DFT results

Ti10TaNbSb4 (I-42m) | r2SCAN-L (remark: doubtful: it includes the strain energy of another functional's geometry) | E_mix (ref. Ti₅TaSb₂ and Ti₅NbSb₂, both P4̄m2): -0.545 meV per atom